Calculated properties

## In4Al2NSbAs4 [Pm]
PBEsol+D3(BJ) results
remark: doubtful: it includes the strain energy of another functional's geometry
energy of mixing from In4Al2NSb5 and In4Al2NAs5 in the Pm structure: 15.67 meV/atom

## Ti2RuPdGa2 [P-6m2], at a pressure of 12 GPa
HSEsol results
remark: without LO-TO splitting
top optical phonon: 352 cm-1

## Hf3ZrIn2C2 [P3m1]
GGA-PBEsol results
lowest optical phonon at the zone centre (negative if imaginary): 49.65 cm⁻¹
resistivity from phonons at 300 K (in the basal plane): 9.307 μΩ cm
resistivity from phonons at 300 K (along c): 48.99 μΩ cm
electron-phonon coupling constant λ: 0.160
electrons' mean free path at 300 K: 16.14 nm

## WAu4 [R-3m]
HSE results
calculated band gap: 0.00 eV

## AgGa2AsTe2 [I-4m2]
HSE results
mean electron mass: 0.06 m_e

## ordered Cs0.5K0.5S [Imm2]
rMS-RPBEl results
hole mass (harmonic mean over directions): 3.202 m_e

## Ti3NbN2 [Imm2]
HSE results
remark: doubtful: it includes the strain energy of another functional's geometry
energy of formation: -1.28 eV/atom

## KPbIrH6 [P3m1]
DD-r2SCANH results
calculated band gap: 3.37 eV